1. amorphous In-Ga oxide (In:Ga = 1:5), O atom (bonded to 1 In and 2 Ga at 1.85 to 2.13 Å) (the 2nd highest in coupling of 3 such), defect-free, quenched sample 2: HSE06 on r²SCAN geometries (remark: such values missed their lab check; a learned potential made the glass) ¹⁷O C_Q 5.88 MHz
2. amorphous In-Ga-Zn oxide (In:Ga:Zn = 1:1:4), O atom (bonded to 1 Ga and 3 Zn; 2.85 Å from the defect) at an O vacancy holding one H (charge -1; as H on metal; the missing O was bonded to 1 Ga and 2 Zn; nearest metals Zn at 1.6 Å, Zn at 1.7 Å, Zn at 2.1 Å, Zn at 2.2 Å and Zn at 3.3 Å): HSE06 on r²SCAN geometries (remark: such values missed their lab check; a learned potential made the glass; it may ionize in a larger cell; metals trap two of the electrons, and in HSE06 such forms are almost never as stable as charge +1; includes a lasting rearrangement of the glass) ¹⁷O C_Q 2.43 MHz
3. amorphous In-Ga-Zn-O (In:Ga:Zn = 4:2:3), O atom (bonded to 2 In and 1 Zn at 1.90 to 2.08 Å), undefected host, quenched structure no. 6: HSE06 on r²SCAN geometries (remark: such values missed their lab check; a learned potential made the glass) ¹⁷O C_Q 6.21 MHz
4. amorphous InGaZnO4 of low density (5.24 g/cm³), O atom (bonded to 1 Ga and 3 Zn; 2.97 Å from the defect) at an O vacancy holding one H (charge -1; as H on metal; the missing O was bonded to 2 Ga and 1 Zn; nearest metals Ga at 1.8 Å, Ga at 1.9 Å, Zn at 2.4 Å, Zn at 3.1 Å and Zn at 3.3 Å): r²SCAN (remark: such values missed their lab check; a learned potential made the glass; metals trap two of the electrons, and in HSE06 such forms are almost never as stable as charge +1) ¹⁷O C_Q 2.17 MHz, η_Q 0.36
5. amorphous In-Ga-Zn oxide (In:Ga:Zn = 1:3:6), O atom (bonded to 3 Zn; 3.56 Å from the defect) at interstitial H (charge -1; as H on metal; nearest metals Zn at 1.7 Å, Zn at 1.7 Å, Zn at 2.9 Å, Ga at 3.0 Å and Zn at 3.3 Å): LAK on r²SCAN geometries (remark: such values missed their lab check; a learned potential made the glass; usually not the lowest form at this charge; includes a lasting rearrangement of the glass; the sign means little, as η is near 1) ¹⁷O C_Q 4.05 MHz
6. non-crystalline In-Zn oxide of metal composition In:Zn = 2:1, O atom (bonded to 3 In and 1 Zn; 2.82 Å from the defect) at an O vacancy (charge +2; the missing O was bonded to 3 In; nearest metals In at 2.2 Å, In at 2.4 Å, In at 2.6 Å, In at 3.2 Å and Zn at 3.3 Å): LAK on r²SCAN geometries (remark: such values missed their lab check; a learned potential made the glass; the sign means little, as η is near 1) ¹⁷O C_Q -2.57 MHz
7. amorphous In-Ga-Zn-O (In:Ga:Zn = 5:1:3), O atom (bonded to 3 In and 1 Zn; 3.47 Å from the defect) at interstitial H (charge +1; as a hydroxyl; nearest metals In at 2.3 Å, In at 2.5 Å, In at 2.6 Å, Ga at 2.6 Å and In at 3.2 Å): r²SCAN (remark: such values missed their lab check; a learned potential made the glass; the sign means little, as η is near 1) ¹⁷O C_Q 1.57 MHz, η_Q 0.97
8. non-crystalline Ga-Zn oxide of metal composition Ga:Zn = 1:1, O atom (bonded to 3 Ga; 3.63 Å from the defect) at interstitial H (charge -1; as H on metal; nearest metals Zn at 1.7 Å, Zn at 1.8 Å, Ga at 2.5 Å, Zn at 3.1 Å and Ga at 3.3 Å): r²SCAN (remark: such values missed their lab check; a learned potential made the glass; usually not the lowest form at this charge) ¹⁷O C_Q 5.35 MHz, η_Q 0.40
9. amorphous In-Ga-Zn-O (In:Ga:Zn = 3:1:1), O atom (bonded to 4 In; 3.80 Å from the defect) at interstitial H (charge -1; as a hydroxyl; nearest metals In at 2.4 Å, In at 2.5 Å, In at 2.9 Å, Ga at 2.9 Å and Ga at 3.3 Å): LAK on r²SCAN geometries (remark: such values missed their lab check; a learned potential made the glass; metals trap two of the electrons, and in HSE06 such forms are almost never as stable as charge +1) ¹⁷O C_Q -2.14 MHz
10. amorphous In-Ga-Zn oxide (In:Ga:Zn = 2:1:3), O atom (bonded to 3 In; to 4 In without the defect; 3.30 Å from the defect) at interstitial H (charge +1; as a hydroxyl; nearest metals Zn at 2.5 Å, In at 2.7 Å, In at 2.7 Å, In at 2.7 Å and Zn at 2.9 Å): r²SCAN (remark: such values missed their lab check; a learned potential made the glass; includes a lasting rearrangement of the glass) ¹⁷O C_Q 5.02 MHz, η_Q 0.45
11. In2O3 in the amorphous phase, O atom (bonded to 3 In; to 4 In without the defect; 2.72 Å from the defect) at interstitial H (charge -1; as a hydroxyl; nearest metals In at 2.6 Å, In at 2.7 Å, In at 2.7 Å, In at 2.8 Å and In at 2.9 Å): r²SCAN (remark: such values missed their lab check; a learned potential made the glass; it may ionize in a larger cell; metals trap two of the electrons, and in HSE06 such forms are almost never as stable as charge +1) ¹⁷O C_Q 3.81 MHz, η_Q 0.76
12. amorphous In-Ga-Zn-O (In:Ga:Zn = 1:3:2), O atom (bonded to 2 Ga and 1 Zn at 1.88 to 1.98 Å), undefected host, quenched structure no. 3: r²SCAN with semicore states (remark: such values missed their lab check; a learned potential made the glass) ¹⁷O C_Q 3.83 MHz
13. non-crystalline In-Zn oxide of metal composition In:Zn = 1:1, O atom (bonded to 3 In and 1 Zn at 1.92 to 2.20 Å), undefected host, quenched structure no. 3: LAK on r²SCAN geometries (remark: such values missed their lab check; a learned potential made the glass) ¹⁷O C_Q -1.15 MHz
14. amorphous In-Ga-Zn oxide (In:Ga:Zn = 1:1:2), O atom (bonded to 2 In and 1 Zn; 3.21 Å from the defect) at an O vacancy holding one H (charge -1; as H on metal; the missing O was bonded to 1 In, 1 Ga and 2 Zn; nearest metals In at 1.7 Å, In at 2.1 Å, Zn at 2.2 Å, Ga at 2.7 Å and Zn at 3.2 Å): HSE06 on r²SCAN geometries (remark: such values missed their lab check; a learned potential made the glass; metals trap two of the electrons, and in HSE06 such forms are almost never as stable as charge +1; includes a lasting rearrangement of the glass; the sign means little, as η is near 1) ¹⁷O C_Q 2.25 MHz
15. non-crystalline In-Zn oxide of metal composition In:Zn = 5:1, O atom (bonded to 3 In and 1 Zn at 1.92 to 2.23 Å), undefected host, quenched structure no. 2: r²SCAN with semicore states (remark: such values missed their lab check; a learned potential made the glass) ¹⁷O C_Q -1.68 MHz
16. amorphous In-Ga oxide (In:Ga = 1:2), O atom (bonded to 2 In and 1 Ga at 1.86 to 2.21 Å), defect-free, quenched sample 2: HSE06 on r²SCAN geometries (remark: such values missed their lab check; a learned potential made the glass; the sign means little, as η is near 1) ¹⁷O C_Q 6.16 MHz